Simulation summary

| Compound | Space group | Method | Result | expt. |
|---|---|---|---|---|
| Y2Ir2Cu | Immm | DFT-r2SCAN | Drude plasma frequency in the a direction 3.9 eV; plasma frequency along the b axis 4.2 eV; plasma frequency ω_p along c 3.8 eV | - |
| RhPdGe2 | Pmc2_1 | DFT-r2SCAN | ω_p 3.6 eV; ⟨v_F²⟩^(1/2) 0.47 ×10⁶ m/s; Allen–Dynes logarithmically averaged phonon energy 13 meV; root-mean-square phonon energy ħω_2 weighted by electron–phonon coupling 17 meV; Eliashberg function moment 2∫ω α²F(ω) dω 140 meV²; phonon energy at which the cumulative electron-phonon coupling λ(ω) reaches half its total 14 meV | - |
| TaW | Fd-3m | DFT-r2SCAN | ω_p 7.9 eV; ⟨v_F²⟩^(1/2) 0.74 ×10⁶ m/s; spin-summed density of states at the Fermi energy 0.72 per eV per atom; λ 0.40; λ_tr 0.39; phonon energy at 50% of the integrated transport EPC strength λ_tr 18 meV | - |
| Ca2Cu6P5 | I4/mmm | DFT-r2SCAN | Drude plasma frequency in the a direction 3.4 eV; plasma frequency ω_p along c 2.2 eV | - |
| Ir2HfAl | I4/mmm | DFT-r2SCAN | Drude plasma frequency in the a direction 1.3 eV; plasma frequency ω_p along c 9.0 eV | - |
| LaRuSi | P4/nmm | DFT-r2SCAN | Drude plasma frequency in the a direction 3.3 eV; plasma frequency ω_p along c 3.9 eV | - |
| Ge5Te6 | R-3m | PBEsol with spin–orbit coupling | ω_p 3.6 eV; ⟨v_F²⟩^(1/2) 0.49 ×10⁶ m/s; spin-summed density of states at the Fermi energy 0.55 per eV per atom; λ 0.66; λ_tr 0.68; phonon energy at 50% of the integrated transport EPC strength λ_tr 9.3 meV | - |
| Er3Ni6Al2 | Im-3m | DFT-r2SCAN | ω_p 2.3 eV; ⟨v_F²⟩^(1/2) 0.25 ×10⁶ m/s; spin-summed density of states at the Fermi energy 0.52 per eV per atom; λ 0.32; λ_tr 0.29; phonon energy at 50% of the integrated transport EPC strength λ_tr 18 meV | - |
| SrCaN | C2/m | DFT-r2SCAN | ω_p 2.7 eV; ⟨v_F²⟩^(1/2) 0.51 ×10⁶ m/s; Allen–Dynes logarithmically averaged phonon energy 23 meV; root-mean-square phonon energy ħω_2 weighted by electron–phonon coupling 31 meV; Eliashberg function moment 2∫ω α²F(ω) dω 83 meV²; phonon energy at which the cumulative electron-phonon coupling λ(ω) reaches half its total 25 meV | - |
| Ta3W | P4/mmm | PBEsol with spin–orbit coupling | ω_p 8.1 eV; ⟨v_F²⟩^(1/2) 0.63 ×10⁶ m/s; spin-summed density of states at the Fermi energy 1.07 per eV per atom; λ 0.64; λ_tr 0.61; phonon energy at 50% of the integrated transport EPC strength λ_tr 15 meV | - |
| LiCu2P2 | I4/mmm | DFT-r2SCAN | ω_p 4.9 eV; ⟨v_F²⟩^(1/2) 0.84 ×10⁶ m/s; spin-summed density of states at the Fermi energy 0.18 per eV per atom; λ 0.22; λ_tr 0.22; phonon energy at 50% of the integrated transport EPC strength λ_tr 18 meV | - |
| epsilon-ZrH2 | I4/mmm | DFT-r2SCAN | Drude plasma frequency in the a direction 3.7 eV; plasma frequency ω_p along c 3.8 eV | - |
| CaLa4Te5 | I4/mmm | PBEsol with spin–orbit coupling | Drude plasma frequency in the a direction 4.3 eV; plasma frequency ω_p along c 3.0 eV | - |
| Pd5TlP | P4/mmm | PBEsol with spin–orbit coupling | Drude plasma frequency in the a direction 2.9 eV; plasma frequency ω_p along c 3.8 eV | - |
| Zr6CuTe2 | P-62m | DFT-r2SCAN | Drude plasma frequency in the a direction 1.0 eV; plasma frequency ω_p along c 3.5 eV | - |
| YCoC2 | Amm2 | DFT-r2SCAN | ω_p 2.1 eV; ⟨v_F²⟩^(1/2) 0.25 ×10⁶ m/s; Allen–Dynes logarithmically averaged phonon energy 34 meV; root-mean-square phonon energy ħω_2 weighted by electron–phonon coupling 46 meV; Eliashberg function moment 2∫ω α²F(ω) dω 550 meV²; phonon energy at which the cumulative electron-phonon coupling λ(ω) reaches half its total 31 meV | - |
| Ho2Mo2C3 | C2/m | DFT-r2SCAN | ω_p 2.6 eV; ⟨v_F²⟩^(1/2) 0.30 ×10⁶ m/s; Allen–Dynes logarithmically averaged phonon energy 28 meV; root-mean-square phonon energy ħω_2 weighted by electron–phonon coupling 44 meV; Eliashberg function moment 2∫ω α²F(ω) dω 890 meV²; phonon energy at which the cumulative electron-phonon coupling λ(ω) reaches half its total 25 meV | - |
| La10Sn4O3 | I4/mmm | DFT-r2SCAN | Drude plasma frequency in the a direction 3.7 eV; plasma frequency ω_p along c 1.9 eV | - |
| Sc4As2PS | P2/m | DFT-r2SCAN | ω_p 4.0 eV; ⟨v_F²⟩^(1/2) 0.71 ×10⁶ m/s; Allen–Dynes logarithmically averaged phonon energy 26 meV; root-mean-square phonon energy ħω_2 weighted by electron–phonon coupling 29 meV; Eliashberg function moment 2∫ω α²F(ω) dω 150 meV²; phonon energy at which the cumulative electron-phonon coupling λ(ω) reaches half its total 29 meV | - |
| Mn5Si3-type Y5Si3 | - | DFT-r2SCAN | Drude plasma frequency in the a direction 1.7 eV; plasma frequency ω_p along c 1.7 eV | - |
| hcp Al | P63/mmc | DFT-r2SCAN | ω_p 12.7 eV; ⟨v_F²⟩^(1/2) 1.61 ×10⁶ m/s; spin-summed density of states at the Fermi energy 0.39 per eV per atom; λ 0.44; λ_tr 0.36; phonon energy at 50% of the integrated transport EPC strength λ_tr 25 meV | Al (Fm-3m): plasma energy 14.98 eV; Al (fcc, Fm-3m): electron–phonon coupling constant 0.381 (tunnelling spectroscopy) |
| In2Te | P-3m1 | PBEsol with spin–orbit coupling | ω_p 5.1 eV; ⟨v_F²⟩^(1/2) 0.95 ×10⁶ m/s; Allen–Dynes logarithmically averaged phonon energy 6.6 meV; root-mean-square phonon energy ħω_2 weighted by electron–phonon coupling 8.5 meV; Eliashberg function moment 2∫ω α²F(ω) dω 44 meV²; phonon energy at which the cumulative electron-phonon coupling λ(ω) reaches half its total 7.2 meV | - |
| ZrRhCu2 | I4/mmm | DFT-r2SCAN | ω_p 4.7 eV; ⟨v_F²⟩^(1/2) 0.61 ×10⁶ m/s; Allen–Dynes logarithmically averaged phonon energy 13 meV; root-mean-square phonon energy ħω_2 weighted by electron–phonon coupling 17 meV; Eliashberg function moment 2∫ω α²F(ω) dω 71 meV²; phonon energy at which the cumulative electron-phonon coupling λ(ω) reaches half its total 14 meV | - |
| SmPd2Al3 | P6/mmm | DFT-r2SCAN | ω_p 5.5 eV; ⟨v_F²⟩^(1/2) 0.72 ×10⁶ m/s; spin-summed density of states at the Fermi energy 0.39 per eV per atom; λ 0.42; λ_tr 0.42; phonon energy at 50% of the integrated transport EPC strength λ_tr 14 meV | - |
| Mg2PtSi | P6_3/mmc | DFT-r2SCAN | Drude plasma frequency in the a direction 5.4 eV; plasma frequency ω_p along c 2.4 eV | - |
| YRh2B2C | I4/mmm | DFT-r2SCAN | ω_p 4.7 eV; ⟨v_F²⟩^(1/2) 0.55 ×10⁶ m/s; spin-summed density of states at the Fermi energy 0.34 per eV per atom; λ 0.39; λ_tr 0.41; phonon energy at 50% of the integrated transport EPC strength λ_tr 20 meV | - |
| nickel trialuminide (NiAl3) | Pnma | DFT-r2SCAN | ω_p 5.0 eV; ⟨v_F²⟩^(1/2) 0.70 ×10⁶ m/s; spin-summed density of states at the Fermi energy 0.27 per eV per atom; λ 0.32; λ_tr 0.32; phonon energy at 50% of the integrated transport EPC strength λ_tr 24 meV | - |
| YMg2ZrAu4 | P4/mmm | DFT-r2SCAN | Drude plasma frequency in the a direction 5.5 eV; plasma frequency ω_p along c 5.7 eV | - |
| pyrite-type SiP2 | Pa-3 | DFT-r2SCAN | ω_p 2.8 eV; ⟨v_F²⟩^(1/2) 0.62 ×10⁶ m/s; spin-summed density of states at the Fermi energy 0.12 per eV per atom; λ 0.16; λ_tr 0.17; phonon energy at 50% of the integrated transport EPC strength λ_tr 34 meV | - |
| Ti3GeN | Cmcm | DFT-r2SCAN | ω_p 3.3 eV; ⟨v_F²⟩^(1/2) 0.34 ×10⁶ m/s; Allen–Dynes logarithmically averaged phonon energy 28 meV; root-mean-square phonon energy ħω_2 weighted by electron–phonon coupling 34 meV; Eliashberg function moment 2∫ω α²F(ω) dω 370 meV²; phonon energy at which the cumulative electron-phonon coupling λ(ω) reaches half its total 30 meV | - |
| Sc3AsS2 | Immm | DFT-r2SCAN | Drude plasma frequency in the a direction 5.3 eV; plasma frequency along the b axis 5.5 eV; plasma frequency ω_p along c 5.1 eV | - |
| Hf2NbC3 | P-3m1 | PBEsol with spin–orbit coupling | ω_p 4.7 eV; ⟨v_F²⟩^(1/2) 0.61 ×10⁶ m/s; spin-summed density of states at the Fermi energy 0.27 per eV per atom; λ 0.47; λ_tr 0.54; phonon energy at 50% of the integrated transport EPC strength λ_tr 27 meV | - |